DFT results

In the lab, AlN (2H, P63mc) at ambient pressure shows a band gap of 6.2 eV (300 K). mBJ predicts that wurtzite aluminum nitride (P63mc) (4.5 GPa) has a calculated E_g of 5.5 eV. LDA predicts that CaZn2P2 (P-3m1) has a calculated E_g of 0.7 eV. In the lab, KTaO3 (Pm-3m) shows a band gap of 3.6 eV (n-type). HSE06@PBE gives KTaO3 (Pm-3m) a calculated E_g of 3.9 eV. As measured, Al4C3 (R-3m) at ambient pressure has a band gap of 3.0 eV (approximate value). PBEsol predicts that rhombohedral aluminum carbide (8 GPa) has a calculated E_g of 1.2 eV. Measurements on NiAl (Pm-3m) find a band gap of 0 eV (CsCl structure, metallic, no gap). MS2 predicts that CsCl-type nickel monoaluminide has a calculated E_g of 0.0 eV. HSE06@PBE gives antifluorite lithium selenide (Fm-3m) a calculated E_g of 3.8 eV. In the lab, Si0.5Ge0.5 (alloy, amorphous) shows an optical gap of 1.45 eV (film, hydrogenated a-Si,Ge:H, about 50 at.% Ge, glow discharge, Tauc plot). BLYP predicts that ordered Si0.5Ge0.5 (P-6m2) (under biaxial strain of -3.6% in the (10-10) plane, other dimensions fixed) has a calculated E_g of 0.3 eV. In the lab, unstrained SiC (2H, P63mc) shows a band gap of 3.2 eV. PBE0@PBE predicts that 2H-SiC (P63mc) (+1% biaxial strain in the (0001) plane) has a calculated E_g of 3.9 eV. PBEsol gives ScPd3 (Pm-3m) (in the unit cell of YPd3) a calculated E_g of 0.0 eV. Experiment gives CsCl (CsCl type, Pm-3m) a band gap of 8.3 eV (mostly low-temperature values). LDA predicts that rock-salt cesium chloride has a calculated E_g of 4.7 eV. Measurements on GaP (F-43m) find a band gap of 2.25 eV (p-type). HSE06 predicts that zinc-blende GaP (F-43m) (-2% biaxial strain in the (111) plane) has a calculated E_g of 2.1 eV. Experiment gives GaAs (zincblende, F-43m) at ambient pressure a band gap of 1.43 eV. GW (G0W0@PBE) predicts that zinc-blende gallium arsenide (F-43m) (2 GPa) has a calculated E_g of 1.2 eV.